First-principles data

We ran r2SCAN+rVV10 on RbMnSbSe3 (Cmc21) and found that its volume is 29 Å³ per atom.

When PtPdV (Imm2) is calculated with r2SCAN, the resistivity times mean free path along worst axis is 20.5 ×10⁻¹⁶ Ω m².

We ran r2SCAN+U+rVV10 on Fe₂PbTlI₈ (P1) and found that its calculated least direct gap is 1.14 eV and its calculated band gap with spin-orbit coupling is 1.05 eV.

We ran r2SCAN on ZrTiIn2 (P4/mmm) and found that its density is 7.40 g/cm³.